According to r²SCAN+rVV10, the (310) orthorhombic Tl5Cu4Sc10S20 surface in Cmcm (remark: perhaps lowered by a distortion) has a surface energy γ of 0.74 J/m2.
According to r²SCAN+rVV10, the (0001) face of rhombohedral GaO(OH) in R3m has a surface energy γ of 0.76 J/m2.
At the r²SCAN level, the (116) tetragonal CaCoNiSi2 surface in I-4m2 shows a surface energy γ of 1.51 J/m2.
According to r²SCAN, the (001) monoclinic Bi2BeTa2O9 surface in Cc has a surface energy γ of 1.07 J/m2.
According to r²SCAN, the (110) triclinic PdTi15Sn4O40 surface in P-1 has a surface energy γ of 1.08 J/m2.
At the r²SCAN+rVV10 level, the (10-11) surface of LiSbTe2 in P-3m1 shows a surface energy γ of 0.35 J/m2.
At the r²SCAN level, the (131) orthorhombic Ba3Cu4Si2 surface in Cmmm shows a surface energy γ of 0.57 J/m2.
According to r²SCAN, the (100) monoclinic ordered Ba0.25Ca0.75O2 surface in P2/c has a surface energy γ of 0.38 J/m2.
According to r²SCAN, the (001) monoclinic K2S2O7 surface in C2/c has a surface energy γ of 0.25 J/m2.
At the r²SCAN level, the (11-1) surface of LaIn7Ga16N24 in Pm shows a surface energy γ of 1.61 J/m2.
At the r²SCAN level, the (111) cubic Ir2FeAl surface in Fm-3m shows a surface energy γ of 2.70 J/m2.
At the r²SCAN level, the (010) orthorhombic GdRu2Si surface in Cmcm shows a surface energy γ of 1.71 J/m2.
According to r²SCAN, the (011) orthorhombic TbRu2P surface in Pnma has a surface energy γ of 1.67 J/m2.
At the r²SCAN level, the (10-17) rhombohedral KLuO2 surface in R-3m shows a surface energy γ of 0.79 J/m2.
At the r²SCAN level, the (0001) layered hexagonal MgMoN2 surface (remark: may be polar) shows a surface energy γ of 3.79 J/m2.
At the r²SCAN level, the (10-11) hexagonal SrNbON surface in P63mc (remark: may be polar) shows a surface energy γ of 1.19 J/m2.
According to r²SCAN+rVV10, the (011) monoclinic CsAgHfTe2S surface in P21/m has a surface energy γ of 0.48 J/m2.
According to r²SCAN, the (0001) surface of MoO3 in P-62m has a surface energy γ of 0.41 J/m2.
At the r²SCAN+rVV10 level, the (110) orthorhombic K2Ag(HF2)I2 surface in C2221 shows a surface energy γ of 0.24 J/m2.
At the r²SCAN level, the (001) monoclinic BaHf4N6 surface in P2/m shows a surface energy γ of 0.59 J/m2.
At the r²SCAN level, the (011) monoclinic LiMnPd14S16 surface in C2 shows a surface energy γ of 0.80 J/m2.
According to r²SCAN, the (100) monoclinic Pr2ScGaO6 surface in P21/c has a surface energy γ of 1.45 J/m2.
According to r²SCAN, the (011) surface of Pd2GaSn3 in Pcca has a surface energy γ of 0.75 J/m2.
At the r²SCAN level, the (01-12) rhombohedral Ni4ZnGa6Ge2 surface in R-3m (another cut, no spin) shows a surface energy γ of 0.99 J/m2.
At the r²SCAN level, the (02-1) triclinic K12Zn5GeS12 surface in P1 shows a surface energy γ of 0.30 J/m2.
At the r²SCAN level, the (001) tetragonal Mn2Pd9I surface in P-4m2 shows a surface energy γ of 0.08 J/m2.
At the r²SCAN level, the (12-2) triclinic Y11AgNb3ReO28 surface in P1 (remark: may be polar) shows a surface energy γ of 0.91 J/m2.
According to r²SCAN+rVV10, the (11-1) monoclinic ordered CuGa0.75Al0.25Te2 surface in C2 has a surface energy γ of 0.56 J/m2.
At the r²SCAN level, the (10-12) surface of Tl2WO4 in P-3m1 shows a surface energy γ of 0.18 J/m2.
According to r²SCAN, the (101) tetragonal NaCoGa6 surface in P4/mmm (no spin) has a surface energy γ of 0.82 J/m2.
At the r²SCAN level, the (21-31) hexagonal ThCo2Be3Al6 surface in P6/mmm (no spin) shows a surface energy γ of 1.76 J/m2.
According to r²SCAN, the (310) monoclinic Cu2Nb8O21 surface in C2/m has a surface energy γ of 0.96 J/m2.